Calculated properties

[r²SCAN+rVV10] magnesium nickel selenide MgNi2Se4 in C2/m (remark: the magnetic order is undecided): largest local moment = 0.88 μB, saturation magnetisation μ_0M_s = 0.17 T, absolute spin polarisation at the Fermi level = 100 %, min(E_non-FM) − E_FM = 2.7 meV per magnetic atom
[DFT-r2SCAN] Mg2In in P-62m: heat of formation = -0.13 eV/atom
[DFT-r2SCAN] lanthanum manganese germanide LaMnGe2 in Cmcm: largest local moment = 3.72 μB, saturation magnetisation μ_0M_s = 0.00 T, absolute spin polarisation at the Fermi level = 0.0 %, min(E_non-FM) − E_FM = -96 meV per magnetic atom
[DFT-r2SCAN] Pt-Pb-Bi compound Pt2PbBi in P-6m2: magnetic moment per atom = 0.00 μ_B/atom
[DFT-r2SCAN] potassium platinum selenide KPtSe in P-6m2: density = 6.73 g/cm^3, energy above the lowest-energy combination of other phases = 226 meV atom⁻¹, cohesion energy = 3.69 eV/atom, total density of states (TDOS) at E_F = 0.59 per eV per atom
[DFT-HSE06] layered LiRhO2 in R-3m: calculated lowest direct bandgap = 3.39 eV
[r²SCAN+rVV10] thallium calcium bromide Tl3CaBr5 in Pnma, no spin: V/N = 35.0 A^3/atom
[r²SCAN+rVV10] rubidium silver magnesium iodide RbAgMgI4 in I222: magnetic moment per atom = 0.00 μ_B/atom
[r²SCAN+U] chromium vanadium oxide Cr2VO7 in P2_1: V/N = 15.0 A^3/atom
[r²SCAN+U] sodium vanadium oxide NaV2O5 in Cmcm: magnetic moment per atom = 0.00 μ_B/atom
[r²SCAN with spin-orbit coupling] lanthanum thorium tin sulfide La2ThSnS3 in Cc: valley splitting at the valence band maximum (r2SCAN) = 41 meV
[DFT-r2SCAN] Li5SrMgN3 in R3m: V/N = 10.8 A^3/atom
[r²SCAN linear response, mean field] thorium technetium oxide ThTc2O6 in R32: Néel temperature in the mean-field approximation (linear response) = 1071 K
[r²SCAN+U] lithium iron fluoride Li3FeF6 in P-31c: heat of formation = -2.94 eV/atom
[r²SCAN+U+rVV10] manganese vanadium bromide Mn2VBr6 in Pnnm: largest local moment = 4.54 μB, saturation magnetisation μ_0M_s = 0.00 T, min(E_non-FM) − E_FM = -14 meV per magnetic atom
[DFT-r2SCAN] sodium neodymium oxide NaNdO2 in I4_1/amd (remark: 4f moments left out): magnetic moment per atom = 0.00 μ_B/atom